We ran DFT (PBEsol) on TiNi2Cu (Pmmn) and found that its electronic density of states near the Fermi level (within about 0.4 eV) is 0.561 states/eV per atom. We ran r2SCAN meta-GGA on Ag substituting for Cu (7-fold site) in Sc3Cu7Zn2 (R-3m) (4.76% Ag) and found that its electronic density of states near the Fermi level (within about 0.4 eV) is 0.616 states/eV per atom.